First-principles data

| crystal | space group | case | functional | result |
|---|---|---|---|---|
| Na2ZnSnS4 | I-42m | - | r2SCAN meta-GGA | ε_∞ (r2SCAN) 5.10 |
| TiBeB | P63/mmc | spin-orbit: if heavy | r2SCAN meta-GGA | ρ(300 K) for 8 nm × 8 nm wire (r2SCAN, SOC-corrected where applicable) 23.5 μΩ cm |